Computed values

## Co-Pt-Ni compound Co2PtNi2 in No. 139, (110) surface, 3.6 Å thick layer
DFT (r2SCAN) results
spin polarization near EF: -63.91 %
maximum atom-resolved spin moment: 2.105 Bohr magnetons

## niobium hemicarbide in No. 164, manganese atom occupying a niobium lattice site (Mn_Nb), 1 in every 18 substituted
DFT (PBEsol) results
substitution energy: 1.3 eV

## Fe2Co2PtNi3 in Pmm2, neutral Co vacancy (next to 2 Co, 4 Fe, 4 Ni and 2 Pt), 32-atom cell
DFT (PBEsol) results
DOS within ~0.4 eV of EF: 0.897 states/eV per atom
spin polarization near EF: -44.77 %
total spin magnetic moment of the cell: 43.22 Bohr magnetons
maximum atom-resolved spin moment: 2.965 Bohr magnetons

## ordered MoS1.5Se0.5 in No. 26, 2D form, 1L nanosheet
r2SCAN+D3(BJ)-ATM results
remark: doubtful
E_vac − E_CBM: 4.5 eV

## (010) CaZnTeO5 surface in No. 15, 9.2 Å thick layer
hybrid DFT (HSE06) results
surface energy: 1.7 J m-2

## hafnium tantalum nitride HfTaN in No. 129, (100) surface, 8.2 Å thick layer
DFT (r2SCAN) results
electron work function: 3.4 eV

## lithium calcium bromide Li2CaBr4 in No. 12, (010) surface, 8.5 Å thick layer
DFT (PBEsol) results
surface energy: 0.3 J m-2

## MgHf2Ir3 in P4/mmm
MS0 results
remark: doubtful
DOS within ~0.2 eV of EF: 0.419 states/eV per atom

## (010) MnSbS2Cl surface in No. 62, 7.5 Å thick layer
DFT (r2SCAN) results
remark: not the ground state
E_vac − E_CBM: 4.0 eV

## V7Fe6 in R-3m
DFT (r2SCAN) results
remark: doubtful
DOS within ~0.4 eV of EF: 0.929 states/eV per atom
spin polarization near EF: 8.56 %
arithmetic mean of the Voigt and Reuss shear moduli: 96.05 GPa
Hill Young's modulus EH: 244.7 GPa
elastic stiffness constant C11: 353.5 GPa
elastic stiffness constant C12: 127.0 GPa

## ScFeGe in I4/mmm, (100) surface, 7.8 Å film
DFT (r2SCAN) results
magnetic moment per atom: 0.6 μB per atom

## Y3SbO7 in No. 63, hafnium atom occupying an yttrium lattice site (Hf_Y) (8-fold site), 1 in every 12 substituted
r2SCAN0 results
calculated largest eigenvalue gap in the neighborhood of the Fermi level: 3.532 eV
calculated energy separation between the highest filled and lowest empty states: 1.738 eV
total spin magnetic moment of the cell: 1 Bohr magnetons
maximum atom-resolved spin moment: 0.213 Bohr magnetons